First-principles data

Formula & Symmetry & Case & Theory & Remark & Surface energy per unit area [J/m²] & measured \\
\hline
tungsten mononitride & #186 & (10$\bar{1}$0)-oriented surface, 10.1 Å slab & rev-vdW-DF2 & - & 1.51 & - \\
B1 yttrium nitride & - & (110)-oriented surface, 8.6 Å slab & DFT (r2SCAN) & - & 2.54 & - \\
antifluorite potassium sulfide & - & (111)-oriented surface, 12.7 Å slab & DFT-PBEsol & - & 0.19 & - \\
SrMg$_2$CO & #156 & (11$\bar{2}$0)-oriented surface, 3.7 Å slab & MACE-MPA-0+D3(BJ) (machine-learned potential) & - & 1.02 & - \\
CdHgTe2 & Pmc21 & (110) surface, 11.9 Å film & DFT (r2SCAN) & - & 0.17 & - \\
germanium monosulfide & #160 & (11$\bar{2}$0)-oriented surface, 3.8 Å slab & DFT-PBE & - & 0.12 & - \\
ordered Sn$_{1.5}$Ge$_{0.5}$C & #156 & (11$\bar{2}$0)-oriented surface, 3.8 Å slab & DFT-PBEsol & doubtful: it includes the strain energy of another functional's geometry & 0.77 & - \\
MnCuCdAl & #99 & (110)-oriented surface, 4.0 Å slab & DFT-PBEsol & - & 1.44 & - \\
ordered Ga$_{0.8}$Al$_{0.2}$As$_{0.8}$Sb$_{0.2}$ & #8 & (010)-oriented surface, 4.1 Å slab & DFT-PBEsol & - & 0.55 & - \\
anatase-type zirconia & - & (001)-oriented surface, 13.3 Å slab & DFT-PBE & doubtful: it includes the strain energy of another functional's geometry & 1.08 & ZrO2 (amorphous): mean surface energy = 0.5 J/m² (surface in air, drop solution calorimetry) \\
Hf$_4$NbC$_5$ & #139 & (110)-oriented surface, 9.1 Å slab & PET-OMat-S (machine-learned potential) & - & 1.59 & - \\
Ti2Ag & I4/mmm & (001) surface, 17.8 Å film & LDA (VWN) & doubtful: it includes the strain energy of another functional's geometry & 3.06 & - \\
ordered PtGe$_{0.5}$Si$_{0.5}$ & #31 & (100)-oriented surface, 5.4 Å slab & PET-OMat-S (machine-learned potential) & - & 1.18 & - \\
GaAl3As4 & P-3m1 & (11-20) surface, 5.6 Å film & PET-OMAD-S (machine-learned potential) & - & 0.66 & - \\
TaW$_3$ & #166 & (0001)-oriented surface, 5.6 Å slab & DFT-PBE & - & 3.44 & - \\
GeSiO4 & P-421m & (001) surface, 5.6 Å film & PET-OMAD-S (machine-learned potential) & - & 1.21 & - \\
TaNO & C2/m & (100) surface, 6.2 Å film & MS2 & doubtful: it includes the strain energy of another functional's geometry & 0.76 & - \\
rhombohedral lanthanum aluminate & - & (11$\bar{2}$0)-oriented surface, 8.0 Å slab & DFT-PBEsol & - & 1.41 & - \\
Hf3ZrN4 & Imm2 & (100) surface, 7.8 Å film & PET-OMat-S (machine-learned potential) & - & 1.93 & - \\
LiCoAs & #129 & (001)-oriented surface, 12.3 Å slab & DFT-PBE & - & 0.36 & - \\
NiCu$_2$Al & #216 & (110)-oriented surface, 8.1 Å slab & DFT-PBEsol & - & 1.82 & - \\
NaLuO$_2$ & #141 & (001)-oriented surface, 5.0 Å slab & MACE-MPA-0 (machine-learned potential) & - & 0.96 & - \\
silica & #20 & (110)-oriented surface, 13.0 Å slab & DFT-PBE & doubtful: it includes the strain energy of another functional's geometry & 1.81 & SiO2 (phase not stated): mean surface energy = 0.287 J/m² (surface free energy in vacuo) \\
CuCrS2 & R3m & (11-20) surface, 5.2 Å film & DFT-PBEsol & - & 0.78 & - \\
Pt$_2$GaSb & #31 & (100)-oriented surface, 5.7 Å slab & PET-MAD-S 1.6 (machine-learned potential) & - & 1.09 & - \\
AgAl$_3$ & #187 & (11$\bar{2}$0)-oriented surface, 7.2 Å slab & PET-MAD-S 1.6 (machine-learned potential) & - & 1.03 & - \\
boron nitride & #216 & (110)-oriented surface, 7.6 Å slab & DFT (r2SCAN) & - & 2.98 & - \\
IrNiSi$_2$ & #31 & (100)-oriented surface, 7.0 Å slab & PET-OMat-S (machine-learned potential) & - & 1.85 & - \\
ordered Hf$_{0.5}$Zr$_{0.5}$N & #187 & (11$\bar{2}$0)-oriented surface, 4.8 Å slab & DFT-PBEsol & doubtful: it includes the strain energy of another functional's geometry & 2.79 & - \\
ThPd & #62 & (001)-oriented surface, 5.8 Å slab & PET-OMat-S (machine-learned potential) & - & 1.22 & - \\
ordered AlP$_{0.5}$As$_{0.5}$ & #160 & (11$\bar{2}$0)-oriented surface, 11.9 Å slab & MACE-MPA-0 (machine-learned potential) & - & 0.71 & - \\
TaNbC & P3m1 & (11-20) surface, 4.7 Å film & DFT-PBEsol & - & 3.49 & - \\